Formula  System  Functional  Remark  Shortest bond from adsorbate F to surface La [Å]  Shortest hydrogen bond (O-H···F, from the surface's H to the acceptor) [Å]
atomic F adsorbed on hydroxylated hexagonal La2O3(0001), with 10.0 OH per nm²  surface concentration 0.83E14 cm-2  r²SCAN+rVV10  one of several forms of this termination; the surface is metastable, as it has a lower form  2.38  1.90